Crystal; Space group; Case; Method; Remark; Result
A15 SnTa3; -; vanadium substitutional on Ta, 1 in 24; HSE; -; density of electronic states g(E) within roughly 0.4 eV on either side of the Fermi level 0.782 states/eV per atom
Ni5Co6Ir; Cmmm; Pd_Co center (next to 4 Co, 2 Ir and 6 Ni), 1 in 18; r2SCAN+rVV10; -; "density of electronic states g(E) within roughly 0.4 eV on either side of the Fermi level 0.851 states/eV per atom; spin polarization near the Fermi level -62.77 %; net magnetic moment of the simulation cell (spin only) 46.35 μB; highest spin magnetic moment among all atomic sites 2.060 μB"
Ni4VSi3; P4/mmm; -; BEEF-vdW; -; density of electronic states g(E) within roughly 0.4 eV on either side of the Fermi level 0.677 states/eV per atom
ordered LaIr2As0.5P1.5; P-4m2; -; mBEEF; -; density of electronic states g(E) within roughly 0.4 eV on either side of the Fermi level 0.480 states/eV per atom
L12 MnPt3; Pm-3m; Co substituting for Mn, 11.1% Co; HSE; -; "density of electronic states g(E) within roughly 0.4 eV on either side of the Fermi level 0.500 states/eV per atom; spin polarization near the Fermi level 6.32 %; net magnetic moment of the simulation cell (spin only) 44.19 μB; highest spin magnetic moment among all atomic sites 4.355 μB"
Co9ThSi2; I41/amd; Fe_Co center (10-fold site), 1 in 18; HSE; doubtful: the cell isn't fully relaxed; "density of electronic states g(E) within roughly 0.4 eV on either side of the Fermi level 0.290 states/eV per atom; spin polarization near the Fermi level 23.36 %; net magnetic moment of the simulation cell (spin only) 33.01 μB; highest spin magnetic moment among all atomic sites 3.188 μB"
Al5BN3As3; P3m1; -; r2SCAN+D4; -; density of electronic states g(E) within roughly 0.4 eV on either side of the Fermi level 0.074 states/eV per atom
SrLa3Zn2; P4/mmm; Mg substituting for Zn, 1 in 8; HSEsol; -; density of electronic states g(E) within roughly 0.4 eV on either side of the Fermi level 0.884 states/eV per atom
BePbSb2; I-42d; -; HSE; -; density of electronic states g(E) within roughly 0.4 eV on either side of the Fermi level 0.079 states/eV per atom
Sn6Ir2CuRh3Ba3; F222; -; GGA-PBEsol; doubtful: it relaxed to a cell whose proportions differ from the given one's by over 8%; "density of electronic states g(E) within roughly 0.4 eV on either side of the Fermi level 0.553 states/eV per atom; formation energy referenced to the I-4m2 phases of BaRhIrSn2 and BaRhCuSn2 -0.606 meV per atom"
MoMnFeAl; F-43m; Cd substituting for Mn, 1 in 8; GGA-PBEsol; -; density of electronic states g(E) within roughly 0.4 eV on either side of the Fermi level 0.582 states/eV per atom
D022 Pd3Ta; -; Ir_Ta center, 1 in 9; DFT-LDA; -; density of electronic states g(E) within roughly 0.4 eV on either side of the Fermi level 0.477 states/eV per atom
Nb2Ti2CN3; P4mm; P_N center (site 3 of 3), 1 in 12; GGA-PBEsol; -; density of electronic states g(E) within roughly 0.4 eV on either side of the Fermi level 0.447 states/eV per atom
PdLaMgSi2; I-4m2; H_i^{×} center, 25-atom cell; HSE; -; density of electronic states g(E) within roughly 0.4 eV on either side of the Fermi level 0.193 states/eV per atom
Ga2Mg6Sr; P4/mmm; Vac_Sr^{×} center, 36-atom cell; r2SCAN+D4; -; density of electronic states g(E) within roughly 0.4 eV on either side of the Fermi level 0.405 states/eV per atom
SrLaAuIn; F-43m; neutral Sr vacancy, 32-atom cell; HSE; -; density of electronic states g(E) within roughly 0.4 eV on either side of the Fermi level 0.600 states/eV per atom
Au3Pd; Pmm2; -; HSE12s; -; density of electronic states g(E) within roughly 0.4 eV on either side of the Fermi level 0.240 states/eV per atom
θ-CuAl2; I4/mcm; Sb_Al center, 6.25% Sb; WC; -; density of electronic states g(E) within roughly 0.4 eV on either side of the Fermi level 0.298 states/eV per atom
Cr2WNb; P4/mmm; -; SG4; -; density of electronic states g(E) within roughly 0.4 eV on either side of the Fermi level 0.647 states/eV per atom
Pb3Ca; Pm-3m; Vac_Ca^{×} center, 32-atom cell; LAK; doubtful; density of electronic states g(E) within roughly 0.4 eV on either side of the Fermi level 0.551 states/eV per atom
BaIr2RhGa4; R-3m; -; HSE; -; density of electronic states g(E) within roughly 0.4 eV on either side of the Fermi level 0.324 states/eV per atom
GaZnSr; Imm2; Ar_i^{×} center, 24-atom cell; HSE; -; density of electronic states g(E) within roughly 0.4 eV on either side of the Fermi level 0.300 states/eV per atom
Ti2NiAs; P-1; P substituting for As, 1 in 8; r²SCAN; -; density of electronic states g(E) within roughly 0.4 eV on either side of the Fermi level 0.761 states/eV per atom
Ba2AgZn3Sb4; P-4m2; Sn substituting for Sb (site 1 of 3), 12.5% Sn; HSE; doubtful; density of electronic states g(E) within roughly 0.4 eV on either side of the Fermi level 0.205 states/eV per atom